Within HSEsol, a neutral Rh vacancy in tetragonal Rh4ZnGe2 (space group P4/mmm) (28 atoms per supercell) is found to have a DOS within ~0.4 eV of E_F of 0.266 states/eV per atom.
Nb10Si6C (space group P-31m) was studied in PBEsol, where its DOS within ~0.4 eV of E_F equals 0.470 states/eV per atom.
Within MVS, an In dopant on a Cu site in tetragonal Pt2CuAl (space group P4/mmm) (1 of 8 replaced) is found to have a DOS within ~0.4 eV of E_F of 0.215 states/eV per atom.
An In dopant on a Ge site in CuAl2-type FeGe2 (1 of 16 replaced) was studied in HSE06, where its DOS within ~0.4 eV of E_F equals 0.286 states/eV per atom, its spin polarization P close to the Fermi level equals 5.77 % and its maximum site-projected spin moment equals 2.731 μ_B.
Within r²SCAN, Zr substituting for Sc in Sc3RhPt3 (space group R-3) (16.7% Zr) is found to have a DOS within ~0.4 eV of E_F of 0.481 states/eV per atom.
trigonal Co6NiGe4 (space group P3m1) was studied in r²SCAN, where its DOS within ~0.4 eV of E_F equals 0.707 states/eV per atom, its spin polarization P close to the Fermi level equals -42.98 % and its maximum site-projected spin moment equals 2.005 μ_B.
Within r²SCAN, a neutral Ag vacancy (11-fold site) in monoclinic TiAg2Cu3Al4 (space group Cm) (30 atoms per supercell) is found to have a DOS within ~0.4 eV of E_F of 0.486 states/eV per atom.
A neutral Nb vacancy in NbV2 (space group Fd-3m) (24-atom cell) was studied in r²SCAN (remark: doubtful: the average over energy may be far from the value at the Fermi level itself, and can even change the other way), where its DOS within ~0.4 eV of E_F equals 1.242 states/eV per atom.
Within GFN1-xTB (tight binding), a Se dopant on a S site (4-fold site) in rhombohedral MgTi4S8 (space group R-3m) (dopant: Se, 3.12%) (remark: doubtful: it relaxed to a cell whose proportions differ from the given one's by over 8%) is found to have a DOS within ~0.4 eV of E_F of 1.945 states/eV per atom.
Within r²SCAN, a Ti dopant on a Co site in Heusler MnCo2Sn (1 of 16 replaced) is found to have a DOS within ~0.4 eV of E_F of 0.469 states/eV per atom, a spin polarization P close to the Fermi level of 2.45 %, a total spin magnetic moment of the cell of 41.46 μ_B and a maximum site-projected spin moment of 3.558 μ_B.
Within LDA, a neutral Si self-interstitial in tetragonal CaZn4Si3 (space group P4/mmm) (32 atoms per supercell) is found to have a DOS within ~0.4 eV of E_F of 0.234 states/eV per atom.
Within PBEsol, Rh substituting for Co in MgLa2CoO6 (space group R-3) (1 in 4) is found to have a DOS within ~0.4 eV of E_F of 0.414 states/eV per atom, a spin polarization P close to the Fermi level of -69.77 %, a total spin magnetic moment of the cell of 4 μ_B and a maximum site-projected spin moment of 0.675 μ_B.